At the harmonic transition-state theory on r2SCAN+rVV10//rev-vdW-DF2 level, the reaction Ru(dmbd)(CO)3* → Ru(CO)3* + dmbd* on Ru(0001) (dmbd: 2,3-dimethylbutadiene) (remark: the same calculation in rev-vdW-DF2 missed its lab check on barriers; the path may rise further; only an estimate, as no saddle converged) shows a log10 of the backward rate constant in s⁻¹ (300 °C, per site at unit coverages) of -4.5 and a log10 of the reaction probability per collision from the gas (300 °C) of 0.0.

At the harmonic transition-state theory on optB88-vdW//rev-vdW-DF2 level, cleavage of bromine from surface-bound SiBrI, with SiI and Br both staying adsorbed, on tetragonal MoSi2(112) terminated by silicon (remark: the same calculation in rev-vdW-DF2 missed its lab check on barriers; the surface itself rearranges) shows a log10 of the backward rate constant in s⁻¹ (300 °C, per site at unit coverages) of 8.3.

According to harmonic transition-state theory on RPBE//rev-vdW-DF2, the reaction C2H6* → 2 CH3* on Al/Co-terminated CoAl(110) (remark: only an estimate, as no saddle converged) has a log10 of the backward rate constant in s⁻¹ (300 °C, per site at unit coverages) of -8.1 and a log10 of the reaction probability per collision from the gas (300 °C) of -27.5.

At the harmonic transition-state theory on RPBE//rev-vdW-DF2 level, SiF3I_ads → SiF3_ads + I_ads on silicon-terminated TaSi2(10-12) (remark: the surface itself rearranges) shows a log10 of the backward rate constant in s⁻¹ (300 °C, per site at unit coverages) of 1.1.

According to harmonic transition-state theory on r2SCAN+rVV10//rev-vdW-DF2, C2H5* → CH3* + CH2* on Al-terminated γ-TiAl(110) (remark: the same calculation in rev-vdW-DF2 missed its lab check on barriers; a lower minimum than the products' lies just after the saddle; the slab's lower magnetic state isn't used) has a log10 of the backward rate constant in s⁻¹ (300 °C, per site at unit coverages) of -0.5.

At the harmonic transition-state theory on RPBE//rev-vdW-DF2 level, CH4* → CH3* + H* on Rh(111) shows a log10 of the backward rate constant in s⁻¹ (300 °C, per site at unit coverages) of 10.0 and a log10 of the reaction probability per collision from the gas (300 °C) of -9.4.

According to harmonic transition-state theory on rev-vdW-DF2, the decomposition of SiH2I2* into SiH2I* and I* over Si/Ti-terminated TiSi2(131) in the C54 phase (lattice constants ordered a < b < c) (remark: this method missed its lab check on barriers; it probably has a faster way to split) has a log10 of the backward rate constant in s⁻¹ (300 °C, per site at unit coverages) of 1.9 and a log10 of the reaction probability per collision from the gas (300 °C) of 0.0.

According to harmonic transition-state theory on rev-vdW-DF2, Mo(NH2)Br2* + H* → Mo(NH2)Br* + HBr* on the Mo/N-terminated β-Mo2N(001) surface (remark: this method missed its lab check on barriers; the program warned about an electronic state; close to its periodic image, so may depend on the cell's size; no saddle, and the path may rise further) has a log10 of the backward rate constant in s⁻¹ (300 °C, per site at unit coverages) of 7.4.

At the harmonic transition-state theory on optB88-vdW//rev-vdW-DF2 level, the dissociation of adsorbed CN into C and N adatoms on Mo(110) with 10.7 preadsorbed O atoms per nm² (supercell area of 1.12 nm²) (remark: the same calculation in rev-vdW-DF2 missed its lab check on clean surfaces' barriers; the layer rearranges into a higher form than its reference, and a lower one may exist; the layer has a lower arrangement that the search missed; the barrier may be far too high, as the path may not begin at the reactant's lowest pose; the surface itself rearranges) shows a log10 of the backward rate constant in s⁻¹ (300 °C, per site at unit coverages) of -7.5.

According to harmonic transition-state theory on r2SCAN+rVV10//rev-vdW-DF2, the reaction AlBrI* → AlBr* + I* on Al-terminated Al3Ta(110) (remark: the same calculation in rev-vdW-DF2 missed its lab check on barriers; the surface itself rearranges) has a log10 of the backward rate constant in s⁻¹ (300 °C, per site at unit coverages) of 11.5.

At the harmonic transition-state theory on r2SCAN+rVV10//rev-vdW-DF2 level, the ScSi(010) surface reaction cyclo[C(CH3)(SiCl2)CHCHCHCH](ad) → cyclo[C(CH3)(SiCl)CHCHCHCH](ad) + Cl(ad) (Sc/Si-terminated, axis convention c < a < b) (remark: the same calculation in rev-vdW-DF2 missed its lab check on barriers; the program warned about an electronic state; a lower minimum than the products' lies just after the saddle) shows a log10 of the backward rate constant in s⁻¹ (300 °C, per site at unit coverages) of 11.5.

According to harmonic transition-state theory on r2SCAN+rVV10//rev-vdW-DF2, the reaction SiClN(CH3)2* → N(CH3)2* + SiCl* on Ni/Si-terminated NiSi(111) (remark: the same calculation in rev-vdW-DF2 missed its lab check on barriers; the saddle has no imaginary mode on a rigid slab; the barrier may be too low, as DFT didn't follow the whole path) has a log10 of the backward rate constant in s⁻¹ (300 °C, per site at unit coverages) of 4.5.

At the harmonic transition-state theory on rev-vdW-DF2 level, the reaction Ru(C2H5)Cl3* + H* → RuCl3* + C2H6* on Al-terminated RuAl(100) (remark: this method missed its lab check on barriers; a bond is so stretched that an adsorbate may be little more than its pieces) shows a log10 of the backward rate constant in s⁻¹ (300 °C, per site at unit coverages) of 8.7.

According to harmonic transition-state theory on RPBE//rev-vdW-DF2, the reaction AlH(CH3)2Cl* + Cu* → AlH(CH3)Cl* + Cu(CH3)* on Al-terminated θ-CuAl2(001) (remark: further bonds break past the saddle) has a log10 of the backward rate constant in s⁻¹ (300 °C, per site at unit coverages) of 1.4.

At the harmonic transition-state theory on r2SCAN+rVV10//rev-vdW-DF2 level, SiSiSi* → Si2* + Si* on Ir(211) (remark: the same calculation in rev-vdW-DF2 missed its lab check on barriers; the barrier may be too low, as DFT didn't follow the whole path) shows a log10 of the backward rate constant in s⁻¹ (300 °C, per site at unit coverages) of 11.3.

According to harmonic transition-state theory on optB88-vdW//rev-vdW-DF2, the reaction Ti(C2H5)CpCl2* → TiCpCl2* + C2H5* on Al-terminated Al3Ti(110) (remark: the same calculation in rev-vdW-DF2 missed its lab check on barriers; the barrier may be far too high, as the path may not begin at the reactant's lowest pose) has a log10 of the backward rate constant in s⁻¹ (300 °C, per site at unit coverages) of -1.1.

At the harmonic transition-state theory on r2SCAN+rVV10//rev-vdW-DF2 level, the surface reaction CH3O* → CH3* + O* on the Si-terminated PtSi(011) surface (axes b < a < c) (remark: the same calculation in rev-vdW-DF2 missed its lab check on barriers; the surface itself rearranges) shows a log10 of the backward rate constant in s⁻¹ (300 °C, per site at unit coverages) of -13.2.

At the harmonic transition-state theory on rev-vdW-DF2 level, SiH3SiH2SiH2(a) → SiH2SiH2(a) + SiH3(a) at the Si-terminated NbSi2(10-12) surface (remark: this method missed its lab check on barriers; an adsorbate has partly split) shows a log10 of the backward rate constant in s⁻¹ (300 °C, per site at unit coverages) of 3.6.

At the harmonic transition-state theory on RPBE//rev-vdW-DF2 level, I2* dissociation into 2 I* on the Al/Sc-terminated Al3Sc(111) surface (remark: no saddle, as the path falls straight to the products; a reactant or product has no intact minimum) shows a log10 of the backward rate constant in s⁻¹ (300 °C, per site at unit coverages) of -4.1.